First-principles data

Crystal	Space group	Method	Bulk modulus [GPa]
Ta2W9Mo	P-3m1	EAM (force field)	284